DFT results

At the HSEsol level, Cs2GeI2Br4 in I4/mmm, tetragonal shows an atomic volume of 36.6 Å3/atom.